Computed values

Task: estimate the HSE result for Zn on Al's site in wurtzite AlN [P63mc] (charge 0, spin 1/2, about C3v symmetry, nucleus: Al with 4 N at 1.89 to 1.90 Å, 2.89 Å from the atom with the most spin).
Answer: quadrupole coupling eQVzz/h of ²⁷Al 1.33 MHz, field-gradient asymmetry η 0.00, net spin on the atom (in its Voronoi cell) -0.003 electrons, net s spin on the atom (in its PAW sphere) 0.001 electrons, net p spin on the atom (in its PAW sphere) -0.001 electrons and net d spin on the atom (in its PAW sphere) -0.001 electrons

Task: estimate the r²SCAN result for nitrogen on the sulfur sublattice at the Zn-core 30° Shockley partial dislocation in cubic zinc sulphide [F-43m, cubic] (Burgers vector 1/6⟨112⟩, line along ⟨110⟩, glide plane (111), core structure: glide set, unreconstructed, one defect per 15.2 Å of line).
Answer: distance from N to its nearest atom (in the bulk, charge -1) 1.95 Å and Löwdin charge of N (in the bulk, charge -1) -1.64 e

Task: estimate the rev-vdW-DF2 result for Ir in place of one Ti atom 4.6 Å below the Si/Ti-terminated C54-TiSi2(131) surface (axes a < b < c).
Answer: height of Ir above the clean surface's top atoms -4.61 Å, displacement of Ir from the lattice site 0.02 Å, distance from Ir to the nearest Si 2.54 Å, Bader charge of Ir -1.21 e and largest displacement of a host atom 0.25 Å

Task: estimate the r²SCAN with a full core hole result for an O atom (neighbours Ga at 1.93 Å (which has 6 O), Ga at 2.02 Å (5 O), In at 2.22 Å (6 O), In at 2.23 Å (6 O); 3.0 Å from the defect) at an O vacancy (charge +2; the missing O was bonded to 2 In and 1 Ga; nearest metals Ga at 2.0 Å, In at 2.2 Å, In at 2.6 Å, In at 3.0 Å and Ga at 3.4 Å) in amorphous In-Ga mixed oxide with a molar In-to-Ga ratio of 2:1 (broadened by 1 eV, energy scale aligned to the experimental peak of ZnO) (remark: such values missed their lab check; a learned potential made the glass).
Answer: onset of the O K-edge absorption (where the cross-section reaches 0.25 Mb) 531.95 eV, centroid of the O K-edge absorption (over 528 to 548 eV) 538.74 eV, peak energy of the O K-edge absorption (1st of 3 peaks) 533.1 eV, peak energy of the O K-edge absorption (2nd of 3 peaks) 534.4 eV and peak energy of the O K-edge absorption (3rd of 3 peaks) 539.6 eV

Q: What does B3LYP-D4/C-PCM with 12 explicit outer waters give for aqueous [WO2(H2PO4)2(OH)(H2O)]⁻ (octahedral, singlet, ligand bound by 2 phosphoryl O, protonated at phosphoryl O ×4; ligand, in any protonation state: phosphate)?
A: The mean bond length from W to the ligand's phosphoryl O is 2.089 Å, the mean bond length from W to oxo is 1.744 Å, the mean bond length from W to hydroxide is 1.890 Å, the mean bond length from W to water is 2.396 Å, the number of hydrogen bonds donated to the outer waters is 4 and the number of hydrogen bonds accepted from the outer waters is 9.

Q: What does HSE06 on r²SCAN geometries give for an O atom (bonded to 2 In, 1 Ga and 1 Zn; 3.55 Å from the defect) at an O vacancy with one H 2.2 Å away (charge -1; as H on metal; the missing O was bonded to 2 In and 2 Ga; the metals nearest to the vacant site are In at 1.5 Å, Zn at 1.7 Å, In at 2.3 Å, Ga at 2.8 Å and Ga at 3.7 Å) in amorphous InGaZnO_x (In/Ga/Zn molar ratio 4/2/3) (remark: such values missed their lab check; a learned potential made the glass; metals trap two of the electrons, and in HSE06 such forms are almost never as stable as charge +1)?
A: The quadrupole coupling C_Q of ¹⁷O is 2.17 MHz.

Task: estimate the r²SCAN ΔSCF on r²SCAN+rVV10 geometries result for a C atom (bonded to O and Co, and to O of the surface) of intact adsorbed dicobalt hexacarbonyl tert-butylacetylene on bare monoclinic HfO2(-111) (coverage 0.76 per nm²) (remark: not checked against measurements; at best metastable, as a reacted form is lower).
Answer: initial-state part of the C 1s shift (relative to C bonded to O and Co in gaseous CCTBA, a mean over 6 such atoms) 0.35 eV

Task: estimate the r²SCAN result for an O atom (bonded to 1 In, 2 Ga and 1 Zn; to 1 In and 2 Ga without the defect; 3.69 Å from the defect) at interstitial H (charge -1; as a hydroxyl; nearest metals Ga at 2.5 Å, In at 2.7 Å, In at 2.8 Å, In at 3.0 Å and Ga at 3.0 Å) in amorphous InGaZnO_x (In/Ga/Zn molar ratio 2/3/1) (remark: such values missed their lab check; a learned potential made the glass; it may ionize in a larger cell; metals trap two of the electrons, and in HSE06 such forms are almost never as stable as charge +1).
Answer: quadrupole coupling C_Q of ¹⁷O 2.09 MHz and field-gradient asymmetry η 0.66

Q: What does r²SCAN+rVV10 give for zinc blende AlN with Mg on 8.33% of the cation sites and Ge on 8.33% of the cation sites (stress-free, one quasi-random Al40Mg4Ge4N48 cell)?
A: The effective coordination number of Al is 4.0, the mean bond length of Al is 1.891 Å, the effective coordination number of Ge is 4.0, the mean bond length of Ge is 1.876 Å, the effective coordination number of Mg is 4.0 and the mean bond length of Mg is 2.032 Å.

Task: estimate the HSE06 ΔSCF on r²SCAN+rVV10 geometries result for a Cl atom (in a molecule with no bond to the surface; bonded to Si; one of 2 alike) of intact adsorbed SiMe2Cl2 on a-SiO2 functionalized with OH at 4.1 groups/nm² (at a coverage of 0.69/nm²) (remark: its lab check passed, but had no case like this; one small patch, and a learned potential made the glass; the surface is metastable, as it has a lower form).
Answer: core-level Cl 2p3/2 binding energy (from the vacuum level of the adsorbate-free surface, calibrated to one measured line) 205.45 eV

Task: estimate the HSE06 on r²SCAN geometries result for a Ga atom (bonded to 4 O; 2.84 Å from the defect) at an O vacancy holding one H (charge +1; as H on metal; the missing O was bonded to 2 Ga and 1 Zn; nearest metals Ga at 1.6 Å, Zn at 2.6 Å, Ga at 2.7 Å, Ga at 2.9 Å and Ga at 3.1 Å) in amorphous InGaZnO_x (In/Ga/Zn molar ratio 1/2/1) (remark: such values missed their lab check; a learned potential made the glass).
Answer: quadrupole coupling C_Q of ⁷¹Ga -11.4 MHz

Task: estimate the rev-vdW-DF2 result for a single nickel adatom on a free-standing 2H-WS2 monolayer compressed biaxially by 2%.
Answer: most stable charge with Fermi level in mid gap 0.00 e

Q: What does r²SCAN ΔSCF on HSE06 geometries give for a Si atom (bonded to 1 H at 1.42 Å and 3 N at 1.75 to 1.78 Å; bonded to the added H; 5.7 Å into the amorphous Si3N4 from the interface at the metal face (0001) of Al0.25Ga0.75N) at interstitial H (charge -1; 5.4 Å into the amorphous Si3N4 from the interface at the N face (000-1) of Al0.25Ga0.75N) in a stack of Si3N4 on polar Al0.25Ga0.75N surfaces (remark: atoms' shifts narrowly missed their lab check; one small model of the interface; includes a wider rearrangement of the stack; the frozen core made Si's shifts 12% too large in test molecules)?
A: The core-level Si 2p binding-energy shift (relative to the same atom without the defect) is -1.35 eV.

Q: What does HSE give for an O vacancy with added H near the interface of amorphous La2O3 on amorphous SiO2 (3.1 Å into the amorphous La2O3 from interface 1) (remark: one site in one model; a lower electronic state wasn't relaxed; not checked against measurements)?
A: The binding energy (positive if bound) relative to interstitial H 5.5 Å into the amorphous La2O3 (Fermi level at the CBM of amorphous La2O3) is -0.29 eV.

Q: What does HSE06 (relaxed in HSE06) give for N_O in amorphous In-Ga-Zn-O (In:Ga:Zn = 3:1:2) (on the oxygen site formerly bound to zinc at 1.93 and 2.22 Å and to indium at 2.17 and 2.26 Å, Fermi energy at the conduction band edge, with respect to ½N2 and ½O2) (remark: a learned potential made the glass; not checked against measurements, and a related check on crystals missed; one site in one model; includes a lasting rearrangement of the glass)?
A: The formation energy (charge +1) is 5.22 eV.

Task: estimate the r²SCAN+rVV10 result for the etch step (*N)2(*NH)SiH + HF(g) + NH3(g) → (*N)2SiHF···*NH2 + NH3(g) (HF adding across the Si-N back bond (to *NH), with NH3 as the proton's relay) on β-Si3N4(0001) with 6.0 Si-H and 6.0 NH per nm² (1.50 nm² cell) (remark: not checked against measurements).
Answer: co-adsorption energy of both molecules before reaction (negative if bound) -1.21 eV, reaction energy (from the separated reactants to the separated products) -0.01 eV, reaction energy (from the separated reactants to the adsorbed products, before desorption) -0.27 eV and desorption energy of the gaseous product 0.25 eV

Q: What does HSE give for a missing arsenic atom near the interface of Al0.25Ga0.75As coherently grown on GaAs(001) (d = 6.4 Å from interface 1 into GaAs, NN: 4 Ga) (remark: one site in one model; shallow levels aren't counted; the defect moves or rebonds away from this site)?
A: The stable charge with the Fermi level at the VBM of GaAs is 1 e and the stable charge with the Fermi level at the CBM of GaAs is -3 e.

Task: estimate the r²SCAN result for an O atom (bonded to 1 Ga and 3 Zn; 3.43 Å from the defect) at interstitial H (charge -1; as H on metal; nearest metals Zn at 1.7 Å, Zn at 1.7 Å, Ga at 2.6 Å, Ga at 3.0 Å and Zn at 3.4 Å) in amorphous Ga-Zn oxide (Ga:Zn = 1:1) (remark: such values missed their lab check; a learned potential made the glass; the structure isn't a minimum in HSE06; usually not the lowest form at this charge).
Answer: quadrupole coupling C_Q of ¹⁷O 3.19 MHz and field-gradient asymmetry η 0.19

Q: What does HSE06+D3(BJ) give for interstitial O near the interface of amorphous HfO2 on monolayer WS2 (0.1 Å into the monolayer WS2 from interface 1, bonded to 1 S at charge 0, bonded to 1 H + 1 Hf at charge -2) (remark: one site in one model; a metastable level; the defect moves or rebonds away from this site; this method missed its lab check; includes rebonding)?
A: The vertical level above valence band of monolayer WS2 (charge -1 to -2) is 2.17 eV, the relaxation energy after the vertical transition (charge -1 to -2) is 2.00 eV and the mass-weighted displacement ΔQ between the charge states (-1/-2) is 9.3 amu^½ Å.

Q: What does DD-PBE0 on HSE06 geometries give for Nb_Zr–N_O in monoclinic zirconium dioxide (charge +1, spin 1/2, on the O site with 3 Zr at a mean 2.09 Å, about C1 symmetry, nucleus: O with 3 Zr at 2.06 to 2.15 Å, 2.82 Å from the atom with the most spin) (remark: this charge is never the stable one)?
A: The isotropic ¹⁷O hyperfine coupling a is -4.95 MHz, the axial ¹⁷O hyperfine coupling b (A∥ = a + 2b) is -3.89 MHz, the quadrupole coupling eQVzz/h of ¹⁷O is 0.59 MHz and the net spin on the atom (in its Voronoi cell) is 0.023 electrons.

Task: estimate the RPBE//rev-vdW-DF2 result for SiHI2 adsorbed on Co/Si-terminated CoSi(100) precovered with 1.3 iPr-amd per nm² (1.56 nm² cell, iPr-amd: N,N'-diisopropylacetamidinate) (remark: the same calculation in rev-vdW-DF2 missed its lab check on clean surfaces; a bond is so stretched that an adsorbate may be little more than its pieces).
Answer: formation energy (against HI(g), SiH4(g) and H2(g)) -1.72 eV

Task: estimate the BEEF-vdW on rescaled rev-vdW-DF2 geometries result for inward diffusion of F at the Al-terminated RuAl(100) surface (the most weakly bound atom of an adsorbed layer of 5.6 F atoms/nm² (4 per cell), with the others left on the surface, from its most stable site up to 2.15 Å deep to that 2.15 to 4.3 Å deep) (remark: not checked against measurements; the shallow and deep sites lie at nearly one depth; metastable, as a structure with another adatom moved lies lower; the saddle leads to a state with another adatom moved; not the effective barrier, as the route passes a lower minimum that would trap the atom).
Answer: energy of the saddle point relative to the starting site (without zero-point energy) 0.08 eV

Q: What does GGA-PBEsol give for GaN (wurtzite), Lu content 33.3% of cation sites ((0001) film, equibiaxial strain -3%, one SQS realization (Ga32Lu16N48), lowest unconstrained path found for polarization switching in 48 f.u.) (remark: not checked against measurements)?
A: The switching barrier is 74.7 meV per formula unit.

Q: What does PBEsol + non-self-consistent spin-orbit coupling on rescaled r²SCAN geometries give for a free-standing wire, 1.34 nm across and running along [100], of tetragonal Al3Os2 [I4/mmm, tetragonal] (modeled as a periodic Al19Os13 cell of 32 atoms) (remark: functionals differ widely on its moments; its moments gain little, and may vanish with more k-points)?
A: The density of states at the Fermi level is 0.564 states/(eV atom).